- HfW3Mo4N8 (Pm), Se substituting for N (site 2 of 8), 1 in 16: PBEsol average DOS within approximately ±0.4 eV of the Fermi level 0.381 states/eV per atom
- Rb2PtTe2 (Immm), (100) surface, 8.0 Å film: r2SCAN surface formation energy 0.70 J/m^2
- YSc3Rh4Te4 (P-43m): r2SCAN mh* (harmonic average over directions) 0.194 mₑ, alloy formation enthalpy from the F-43m parent compounds ScRhTe and YRhTe 8.423 meV/atom
- Y2PtZn5 (P2_1/m), substitutional nickel on the zinc site (9-fold site), on 1 of 20 sublattice sites: r2SCAN a-axis length 4.095 Å, unit cell dimension b 8.909 Å, unit-cell parameter c 8.270 Å, average distance from the dopant site to its 9 nearest neighbors 2.692 Å, volume change per atom -0.699 %
- Pb2ClF5 (I4mm): r2SCAN cell volume per atom 24.5 Å3/atom
- SrMg2Rh2 (I4/mmm): HSE06 formation energy per atom -0.38 eV/atom
- Fe5Ge3 (P6_3/mcm), substitutional nickel on the iron site (8-fold site), on 1 of 20 sublattice sites: r2SCAN+rVV10 average DOS within approximately ±0.4 eV of the Fermi level 0.666 states/eV per atom, near-EF spin polarization -49.78 %, net spin magnetic moment per cell 45.8 μB, largest on-site spin moment 2.842 μB
- RuCu6Ni2 (Immm): HSE06 (remark: doubtful) alloy formation enthalpy from the I4/mmm parent compounds RuNi8 and RuCu8 10.27 meV/atom
- YbMgSn (P31m), Ga substituting for Sn (next to 3 Mg and 6 Yb), 1 in 9: r2SCAN (remark: doubtful) a-axis length 7.562 Å, unit-cell parameter c 4.632 Å, average distance from the dopant site to its 9 nearest neighbors 3.045 Å
- Pb5SnSe6 (Amm2), sheet, 2 layers: LDA (remark: doubtful) valence band maximum below the vacuum level 4.44 eV
- C14 NbMn2(10-10) surface, 8.2 Å thick film: LDA average DOS within approximately ±0.2 eV of the Fermi level 1.516 states/eV per atom
- Ga4AlP3As2(11-20) surface (R3m), 7.8 Å thick film: HISS+SOC theoretical smallest valence-to-conduction band gap at the same k-point 2.495 eV
- Rb2ZrSb2 (Ibam): PBEsol mh* (harmonic average over directions) 0.313 mₑ, arithmetic mean of the Voigt and Reuss shear moduli 5.62 GPa, Young's modulus (Voigt–Reuss–Hill average) 15.18 GPa, highest Gamma-point phonon wavenumber of the calculated cell 247.4 cm^-1, VRH Poisson's ratio 0.351, longitudinal sound velocity vl (polycrystalline) 2.482 km s⁻¹
- Sr4Mg3 (I4/mmm), (110) surface, 8.6 Å film: LDA surface formation energy 0.49 J/m^2
- SrCaInN (Cmcm), (001) surface, 9.9 Å film: r2SCAN surface formation energy 0.67 J/m^2
- CdGeO3 (R-3c): SevenNet-l3i5+D3(BJ) (machine-learned potential) θD^el 452.9 K
- InAlGa6Sb8 (Pm), near pair: PET-OMat-S (machine-learned potential) pairwise interaction energy ΔE_int (positive = repulsive) 0.000 eV
- Ti3TaIn2 (P4/mmm): PBEsol average DOS within approximately ±0.2 eV of the Fermi level 0.713 states/eV per atom, arithmetic mean of the Voigt and Reuss shear moduli 53.91 GPa, Young's modulus (Voigt–Reuss–Hill average) 140.5 GPa, elastic stiffness coefficient c11 160.0 GPa, elastic stiffness coefficient c12 113.8 GPa, elastic stiffness coefficient c13 94.30 GPa
- SrFeCoSi2(100) surface (I-4m2), 9.9 Å thick film: PBEsol+DMFT max. long-lived d moment (PM state) 1.662 μB, maximum instantaneous local moment of a d shell 2.138 μB
- Sr2MnO3Cl(100) surface (P4/nmm), 7.7 Å thick film: HSE06 largest on-site spin moment 3.474 μB
- TiPt4S4Se6 (P3m1): SCAN+rVV10 average DOS within approximately ±0.4 eV of the Fermi level 0.181 states/eV per atom
- Ca3Cu2O4Br2 (I4/mmm): r2SCAN+D3(BJ) formation energy per atom -2.18 eV/atom
- Rb3NiO2 (P4_2/mnm), substitutional cobalt on the nickel site, on 1 of 4 sublattice sites: HISS theoretical maximum bandgap in the neighbourhood of the Fermi energy 2.995 eV, theoretical electronic gap between occupied and empty levels 2.995 eV, net spin magnetic moment per cell 5 μB, largest on-site spin moment 1.867 μB
- FeZn2 (Cmcm): PBEsol average DOS within approximately ±0.2 eV of the Fermi level 0.405 states/eV per atom, near-EF spin polarization -20.20 %, arithmetic mean of the Voigt and Reuss shear moduli 53.29 GPa, Young's modulus (Voigt–Reuss–Hill average) 140.3 GPa, largest on-site spin moment 2.272 μB, VRH Poisson's ratio 0.317
- Ru2CuAl3 (P4/nmm): PBEsol (remark: without LO-TO splitting) highest optical phonon frequency at Γ 377 cm^-1
- Sn5GeSe6 (C2/m): r2SCAN cell volume per atom 26.5 Å3/atom
- Cu2InAlTe4 (I-42m): PBEsol cell volume per atom 28.2 Å3/atom
- Sr2Ru2As2N (C2/m), substitutional antimony on the arsenic site, on 1 of 8 sublattice sites: r2SCAN+SOC (remark: doubtful: it includes the strain energy of another functional's geometry) substitution energy E_sub 0.69 eV
- Hf3ZrS7Se (P3m1), substitutional tellurium on the sulfur site (site 1 of 7), on 1 of 28 sublattice sites: HSE06+D3(BJ) theoretical maximum bandgap in the neighbourhood of the Fermi energy 1.021 eV, theoretical electronic gap between occupied and empty levels 1.021 eV
- BaRu2BP (I4mm), neutral boron vacancy, calculated in a cell of 25 atoms: HSE06 average DOS within approximately ±0.4 eV of the Fermi level 0.301 states/eV per atom
- TiAl12 (Im-3), (001) surface, 3.8 Å film: MS1 WF 4.14 eV
- MgZr6Al (P4/mmm), Ga substituting for Al, 1 in 4: r2SCAN+SOC substitution energy E_sub -0.12 eV